{"compound": "W5V2C2N5", "space_group": "P3m1", "method": "DFT-PBEsol", "ΔEf [eV/atom]": -0.59}